Calculated properties

With r2SCAN, we obtain for tetragonal Ru2BaSb2 (I4/mmm) a share of sunlight that a flat surface absorbs of 53 %, a plasmonic quality −ε1/ε2 at 633 nm of 0.00, a reflectance at 633 nm of 47 %, a transmittance of daylight through a film 10 nm thick of 30 %, a contrast of the reflectance between polarisations at 633 nm of 6 points and a mean ε2 of the transitions between bands from 800 to 2500 nm of 17.5. Calculations on tetragonal Sn4In24AgRh4 (P4/m) (wavelength: 633, thickness: 10) with r2SCAN yield a yellowness b* of 1, a chroma C* of 1, a share of sunlight that a flat surface absorbs of 30 %, a transmittance of daylight through a film 10 nm thick of 15 %, a width of the hyperbolic range of photon energy of 0.00 eV and a contrast of the reflectance between polarisations at 633 nm of 1 points.